- Al4PAs3 in No. 6, neutral aluminum-site vacancy (site 3 of 4), 32 atoms per supercell, pure elements as reference: r2SCAN meta-GGA formation enthalpy 4.75 eV
- SrBa2S3 in No. 164, (10-10) surface, 11.4 Å thick film: HLE17 calculated direct gap Eg,dir 2.127 eV
- Al3Cu2NiZr3 in No. 189, (10-10) surface, 11.2 Å thick film: BEEF-vdW DOS within ~0.2 eV of EF 0.707 states/eV per atom
- Ga6NP2As3 in No. 6, zinc-on-gallium substitution (site 6 of 6), on 1 of 12 sublattice sites: r²SCAN+rVV10+SOC calculated HOMO-LUMO gap 0.000 eV
- Ba4As2ClI in No. 10, neutral arsenic self-interstitial, simulation box of 32 atoms: r2SCAN meta-GGA calculated widest DOS gap near the Fermi level EF 0.802 eV, calculated HOMO-LUMO gap 0.390 eV
- Ti3Pd in Pm-3n, Cu substituting for Pd, 1 in 8: DFT (PBEsol) substitution energy E_sub 1.19 eV
- BaNb4O6 in P4/mmm, Pb substituting for Nb (5-fold site), 25% Pb: optB86b-vdW DOS within ~0.4 eV of EF 0.165 states/eV per atom
- GaP (gallium phosphide), chlorine-on-phosphorus substitution, on 1 of 16 sublattice sites: DFT (PBEsol) calculated widest DOS gap near the Fermi level EF 1.093 eV, calculated HOMO-LUMO gap 0.000 eV; vs experiment: undoped GaP (F-43m): band gap = 2.24 eV (300 K)
- NbCaO3 in No. 161, (11-20) surface, 8.3 Å thick film: r²SCAN+D3(BJ)-ATM DOS within ~0.2 eV of EF 0.353 states/eV per atom
- laurionite-type BaHOI, yttrium-on-barium substitution, on 1 of 8 sublattice sites: SOGGA total spin moment per cell 0.928 μ_B
- Hf2Pt2Se3Te5 in P1: r²SCAN+rVV10 lattice constant a 3.886 angstrom, lattice constant b 6.727 angstrom, c-axis length 12.74 angstrom
- LiNbO3-type magnesium titanate in No. 161: DFT (PBEsol) calculated widest DOS gap near the Fermi level EF 3.473 eV, calculated HOMO-LUMO gap 3.473 eV; vs experiment: MgTiO3 (R-3): band gap = 3.7 eV (298 K)
- SnAgNi2, (100)-oriented slab, approximately 9 Å in thickness, {0001}-oriented with respect to the parent hexagonal axes: DFT (PBEsol) lattice constant a 5.399 angstrom, lattice constant b 9.647 angstrom, nearest-neighbor distance averaged over all atoms 2.559 angstrom, thickness between the outermost atoms 7.145 angstrom
- Ba2Ag3GaAl4 in P-4m2, Cu substituting for Ag (5-fold site), 6.67% Cu: HSE06 hybrid DFT DOS within ~0.4 eV of EF 0.474 states/eV per atom
- Bi4TiHf3 in No. 59: rVV10 ΔHf -0.12 eV per atom
- W3Nb in No. 131, neutral tungsten-on-niobium antisite, simulation box of 32 atoms: r²SCAN+D3(BJ) DOS within ~0.4 eV of EF 0.584 states/eV per atom
- V2NbTaO6 in No. 146, tungsten-on-tantalum substitution, on 1 of 4 sublattice sites: r2SCAN meta-GGA lattice constant a 5.078 angstrom, c-axis length 14.80 angstrom, average distance from the dopant site to its 6 nearest neighbors 2.077 angstrom, ΔV/V (per-atom volumes) -0.627 %
- PtAu3 in P4/mmm, (110) surface, 4.1 Å film: r2SCAN meta-GGA surface formation energy 1.35 J m-2
- SnPb4STe4 in No. 8, (010) surface, 9.1 Å thick film: DFT-LDA (remark: doubtful: it includes the strain energy of another functional's geometry) surface formation energy 0.37 J m-2
- GdDyV2O8 in I-4m2: PBE0 (remark: doubtful: it includes the strain energy of another functional's geometry) mixing enthalpy with respect to I41/amd GdVO4 and I41/amd DyVO4 -7.798 meV per atom
- GaCrMg14 in No. 187, neutral chromium-on-magnesium antisite (next to 1 Cr, 1 Ga and 10 Mg), 32 atoms per supercell, pure elements as reference: HSE06 hybrid DFT (remark: doubtful: it includes the strain energy of another functional's geometry) formation enthalpy 0.42 eV
- Zn3S2Te in No. 186, (10-10) surface, 6.8 Å thick film: r2SCAN meta-GGA electron affinity χ 3.83 eV
- Co5Mn in No. 123: DFT-LDA (remark: doubtful) total magnetic moment per atom 0.79 Bohr magnetons per atom
- gittinsite (ZrCaSi2O7), germanium-on-silicon substitution, on 1 of 6 sublattice sites: HSE06 hybrid DFT (remark: doubtful: it includes the strain energy of another functional's geometry) substitution energy E_sub 3.62 eV